compound & system & method & remark & result \\
\hline
tetragonal MgF$_2$ & chlorine interstitial defect (Cl$_{i}$) & HSE06 & a lower state may be missing; the guest may have taken a host atom's site; the carriers may be the host's own; a charge may not be stable; the host's gap may be too narrow; this method missed its lab check & transition level above valence band (+3/+2) 0.30 eV; transition level below conduction band (+3/+2) 9.16 eV; transition level above valence band (+2/+1) 1.17 eV; transition level below conduction band (+2/+1) 8.30 eV \\
SiClF$_2$* → SiF$_2$* + Cl* on Ru/Si-terminated RuSi(110) with the CsCl structure & - & rev-vdW-DF2 & this method missed its lab check & activation barrier from the adsorbed reactant 0.75 eV \\
amorphous multicomponent oxide with In, Ga and Zn cations in a mole ratio of 1:1:4 & In atom (with a share of the trapped electrons; neighbours O at 2.10, 2.33 and 2.34 Å; nearest metal Zn at 3.21 Å; 2.38 Å from the defect) at interstitial H (charge -1; as a hydroxyl; nearest metals In at 2.4 Å, Zn at 2.5 Å, In at 2.6 Å, Zn at 2.6 Å and Ga at 3.5 Å) & HSE06 on r²SCAN geometries & such values missed their lab check, which had only other elements; a learned potential made the glass; it may ionize in a larger cell; metals trap two of the electrons, and in HSE06 such forms are almost never as stable as charge +1 & quadrupole coupling C_Q of ¹¹⁵In -320 MHz; field-gradient asymmetry η 0.62 \\
gas-phase reaction Ir(hfac)(chd) + H2 → IrH(chd) + Hhfac & chd: 1,3-cyclohexadiene, hfac: hexafluoroacetylacetonato & transition-state theory on ωB97M(2)//PBE0-D3(BJ) & not checked against measurements; the saddle lies below the separated products; oxidative addition wasn't searched & log10 of the rate per molecule in s⁻¹ under 100 Pa of the co-reactant (200 °C) -10.2; log10 of the rate per molecule in s⁻¹ under 100 Pa of the co-reactant (300 °C) -6.5; log10 of the rate per molecule in s⁻¹ under 100 Pa of the co-reactant (400 °C) -3.9 \\